compound & symmetry & method & remark & alloy formation enthalpy from the Cmcm parent compounds Sr$_3$Sn$_5$ and Ca$_3$Sn$_5$ [meV/atom] \\
\hline
Sr5CaSn10 & Amm2 & LAK & doubtful: it includes the strain energy of another functional's geometry & 2.061 \\